Calculated properties

orthorhombic SnGeO3 (space group No. 38) / mBJ / hole conductivity effective mass (directional harmonic mean): 1.394 m_0
tetragonal TiRuBi2O6 (space group No. 123) / SevenNet-l3i5 (machine-learned potential) / cell volume per atom: 13 Å³/atom
trigonal SiSe2 (space group No. 152), ε_biax = +1% in the (0001) plane / DFT (PBEsol) / lowest optical phonon frequency at Γ (imaginary shown as negative): 27.85 cm^-1
orthorhombic Al2NiPt (space group No. 31), ε_biax = +0.5% in the (100) plane / DFT (PBE) / average DOS within approximately ±0.2 eV of the Fermi level: 0.360 states/eV per atom / strain energy: 0.363 meV/atom / mean biaxial stress (tension positive): 0.892 GPa